PBEsol gives tetragonal Al2 Cu1 Mn1 Pt2 Ti2 in P-4m2, #115 an electronic density of states near the Fermi level (within about 0.4 eV) of 0.587 states/eV per atom.
BEEF-vdW predicts that W substituting for Mo in ZrMo2VS8 in Imm2 (1 in 4) has an electronic density of states near the Fermi level (within about 0.4 eV) of 0.237 states/eV per atom, a spin polarization near the Fermi level of 48.91 %, a net spin magnetic moment per cell of 2.269 μ_B and a largest local spin magnetic moment μ<sub>spin</sub> of 0.915 μ_B.
r2SCAN+rVV10 gives the F<sub>O</sub> defect (site 1 of 4) in rhombohedral Ba2 Cr2 O8 Sr1 in R3m, #160 (substituted fraction x = 1/16) an electronic density of states near the Fermi level (within about 0.4 eV) of 0.314 states/eV per atom, a spin polarization near the Fermi level of 100 %, a net spin magnetic moment per cell of 5 μ_B and a largest local spin magnetic moment μ<sub>spin</sub> of 1.514 μ_B.
PBEsol gives the neutral V<sub>La</sub> defect in tetragonal La2 Mg1 Si2 in P4/mbm, #127 (calculated in a cell of 30 atoms) an electronic density of states near the Fermi level (within about 0.4 eV) of 0.579 states/eV per atom.
r2SCAN predicts that ZrGe2 in P6222 has an electronic density of states near the Fermi level (within about 0.4 eV) of 0.400 states/eV per atom.
PBEsol gives the Ag<sub>Ir</sub> defect in orthorhombic Ir1 Si1 Ta1 in Pnma, #62 (25% Ag-doped) an electronic density of states near the Fermi level (within about 0.4 eV) of 0.452 states/eV per atom.
HSEsol gives hexagonal Mg3 Pt2 Sn2 in P6<sub>3</sub>/mmc, #194 an electronic density of states near the Fermi level (within about 0.4 eV) of 0.265 states/eV per atom.
HSE06 predicts that tetragonal Ir3 Ru1 Sc4 in I4/mmm, #139 has an electronic density of states near the Fermi level (within about 0.4 eV) of 0.249 states/eV per atom.